Calculated properties

Task: estimate the MS-B86bl result for Zr4GeSi (I422, #97) (biaxially strained by -4.5% in the (100) plane).
Answer: D(E) averaged from about 0.2 eV below to about 0.2 eV above EF 0.449 states/eV per atom, elastic strain energy 71.71 meV atom⁻¹ and mean in-plane stress σ∥ (positive = tensile) -13.68 GPa

Q: What does HSE06 give for AlCu2Ti (P4mm, #99)?
A: The D(E) averaged from about 0.2 eV below to about 0.2 eV above EF is 0.469 states/eV per atom and the average band velocity magnitude at EF is 4.470 10⁵ m/s.

Task: estimate the PBEsol result for PdPtFe2 (P4/mmm, #123).
Answer: D(E) averaged from about 0.2 eV below to about 0.2 eV above EF 0.659 states/eV per atom, average band velocity magnitude at EF 4.573 10⁵ m/s, DOS spin polarization near EF -41.88 % and maximum local spin moment 2.925 Bohr magnetons

Task: estimate the HSE06 result for AlCuRu (Fmmm, #69).
Answer: D(E) averaged from about 0.2 eV below to about 0.2 eV above EF 0.293 states/eV per atom

Q: What does r²SCAN give for CuCaGeH (P4/nmm, #129)?
A: The D(E) averaged from about 0.2 eV below to about 0.2 eV above EF is 0.323 states/eV per atom.

Task: estimate the r2SCAN+rVV10+SOC result for Sr2IrZn (R3m).
Answer: D(E) averaged from about 0.2 eV below to about 0.2 eV above EF 0.727 states/eV per atom

Task: estimate the WC result for BiCoS (Pmn21, #31).
Answer: D(E) averaged from about 0.2 eV below to about 0.2 eV above EF 0.384 states/eV per atom

Q: What does PBEsol give for PtMgSrGe2 (I-4m2, #119) (+2.25% (001) biaxial strain, out-of-plane dimension fixed)?
A: The D(E) averaged from about 0.2 eV below to about 0.2 eV above EF is 0.367 states/eV per atom, the elastic strain energy is 10.22 meV atom⁻¹ and the mean in-plane stress σ∥ (positive = tensile) is 3.374 GPa.

Q: What does WC give for ZrPdIn5 (P4/mmm)?
A: The D(E) averaged from about 0.2 eV below to about 0.2 eV above EF is 0.449 states/eV per atom.

Q: What does optB88-vdW give for VZr2B4 (Immm, #71)?
A: The D(E) averaged from about 0.2 eV below to about 0.2 eV above EF is 0.439 states/eV per atom.

Q: What does LDA give for VTe2 (P-6m2, #187) (lattice parameters set to MoTe2 values)?
A: The D(E) averaged from about 0.2 eV below to about 0.2 eV above EF is 0.502 states/eV per atom, the DOS spin polarization near EF is 0.93 % and the maximum local spin moment is 1.009 Bohr magnetons.

Task: estimate the SCAN result for W5Ta3 (Cmmm, #65).
Answer: D(E) averaged from about 0.2 eV below to about 0.2 eV above EF 0.436 states/eV per atom

Q: What does vdW-DF2 give for Ti3Os (Immm)?
A: The D(E) averaged from about 0.2 eV below to about 0.2 eV above EF is 1.226 states/eV per atom and the average band velocity magnitude at EF is 2.512 10⁵ m/s.

Task: estimate the HSE06 result for Sc4S (R-3m, #166) (under 0.5 GPa pressure).
Answer: D(E) averaged from about 0.2 eV below to about 0.2 eV above EF 0.957 states/eV per atom

Task: estimate the r²SCAN result for CuAl (P6/mmm, #191) (uniaxial strain ∥ [1-100]: +1.2%).
Answer: D(E) averaged from about 0.2 eV below to about 0.2 eV above EF 0.287 states/eV per atom, elastic strain energy 0.759 meV atom⁻¹ and stress along the uniaxial loading direction (positive for tension) 1.534 GPa

Q: What does LDA give for SnIn2GeSe4 (P2/m, #10)?
A: The D(E) averaged from about 0.2 eV below to about 0.2 eV above EF is 0.430 states/eV per atom.

Task: estimate the LDA (VWN) result for ZrGe2 (Cmcm, #63).
Answer: D(E) averaged from about 0.2 eV below to about 0.2 eV above EF 0.274 states/eV per atom

Task: estimate the r²SCAN result for CoCsS2 (Immm, #71) (uniaxial strain ∥ [001]: -3.6%).
Answer: D(E) averaged from about 0.2 eV below to about 0.2 eV above EF 0.424 states/eV per atom, DOS spin polarization near EF 57.73 %, maximum local spin moment 2.519 Bohr magnetons, elastic strain energy 2.489 meV atom⁻¹ and stress along the uniaxial loading direction (positive for tension) -0.760 GPa

Task: estimate the LDA result for TaCr (Pm-3m).
Answer: D(E) averaged from about 0.2 eV below to about 0.2 eV above EF 0.870 states/eV per atom, average band velocity magnitude at EF 5.393 10⁵ m/s, shear modulus (VRH average) 74.18 GPa, Young's modulus (Voigt–Reuss–Hill average) 202.6 GPa, elastic stiffness coefficient c11 419.2 GPa and elastic stiffness coefficient c12 166.2 GPa

Task: estimate the PBEsol result for PbMoF6 (R-3).
Answer: D(E) averaged from about 0.2 eV below to about 0.2 eV above EF 0.961 states/eV per atom, DOS spin polarization near EF 100 % and maximum local spin moment 1.233 Bohr magnetons

Task: estimate the HSE06 result for CuNi4Hf (F-43m, #216).
Answer: D(E) averaged from about 0.2 eV below to about 0.2 eV above EF 0.382 states/eV per atom

Task: estimate the HISS+SOC result for Zr2Al3 (P4/m).
Answer: D(E) averaged from about 0.2 eV below to about 0.2 eV above EF 0.406 states/eV per atom

Q: What does PBEsol+U give for Zr3MnO (Pm-3m) (-2% uniaxial strain along [110])?
A: The D(E) averaged from about 0.2 eV below to about 0.2 eV above EF is 0.949 states/eV per atom, the DOS spin polarization near EF is -32.18 % and the maximum local spin moment is 4.279 Bohr magnetons.

Task: estimate the BEEF-vdW result for SnGeSi (C2/m) (-2.4% biaxial strain in the (100) plane).
Answer: D(E) averaged from about 0.2 eV below to about 0.2 eV above EF 0.040 states/eV per atom, elastic strain energy 12.44 meV atom⁻¹ and mean in-plane stress σ∥ (positive = tensile) -3.146 GPa

Task: estimate the HSE06 result for Au5La (P4/mmm, #123).
Answer: D(E) averaged from about 0.2 eV below to about 0.2 eV above EF 0.259 states/eV per atom

Q: What does PBEsol give for CdLa3Y2 (P4/mmm)?
A: The D(E) averaged from about 0.2 eV below to about 0.2 eV above EF is 1.401 states/eV per atom, the polarization-averaged intraband plasma energy is 3.251 eV, the free-carrier plasma energy in the ab plane is 3.654 eV, the free-carrier plasma energy in the c direction is 2.239 eV, the ρ0λ averaged over transport directions is 16.06 10⁻¹⁶ Ω m² and the ρλ perpendicular to the c-axis is 13.07 10⁻¹⁶ Ω m².

Task: estimate the r²SCAN result for GaPd5Y (P4/mmm, #123).
Answer: D(E) averaged from about 0.2 eV below to about 0.2 eV above EF 0.309 states/eV per atom

Q: What does N12 give for CuAlTi2 (P4/mmm, #123) (lattice parameters set to Ti2AlAg values)?
A: The D(E) averaged from about 0.2 eV below to about 0.2 eV above EF is 1.331 states/eV per atom, the average band velocity magnitude at EF is 2.737 10⁵ m/s and the maximum local spin moment is 0.000 Bohr magnetons.

Q: What does PBEsol give for WZrGeSi3 (P4mm, #99)?
A: The D(E) averaged from about 0.2 eV below to about 0.2 eV above EF is 0.289 states/eV per atom, the shear modulus (VRH average) is 132.5 GPa, the Young's modulus (Voigt–Reuss–Hill average) is 315.7 GPa, the elastic stiffness coefficient c11 is 288.9 GPa, the elastic stiffness coefficient c12 is 110.8 GPa and the elastic stiffness coefficient c13 is 100.3 GPa.

Q: What does HSE06 give for W3Mo (P2/m, #10) (lattice parameters set to TiW3 values)?
A: The D(E) averaged from about 0.2 eV below to about 0.2 eV above EF is 0.363 states/eV per atom and the average band velocity magnitude at EF is 8.443 10⁵ m/s.

Task: estimate the r²SCAN result for ZrHf3N (Pm-3m, #221).
Answer: D(E) averaged from about 0.2 eV below to about 0.2 eV above EF 0.830 states/eV per atom, shear modulus (VRH average) 80.80 GPa, Young's modulus (Voigt–Reuss–Hill average) 205.5 GPa, elastic stiffness coefficient c11 227.5 GPa, elastic stiffness coefficient c12 111.1 GPa and elastic stiffness coefficient c44 100.6 GPa

Task: estimate the r²SCAN result for Ni5Ta (F-43m, #216) (+2.4% uniaxial deformation along [111], cell otherwise fixed).
Answer: D(E) averaged from about 0.2 eV below to about 0.2 eV above EF 0.720 states/eV per atom, elastic strain energy 8.121 meV atom⁻¹ and stress along the uniaxial loading direction (positive for tension) 9.100 GPa